With r2SCAN+rVV10, we obtain for Fm3̄m Pt(111) on I4̄2d AgInSe₂(101) a shortest interfacial contact distance of 2.38 Å and a dipole-induced potential shift at the interface of 0.673 eV.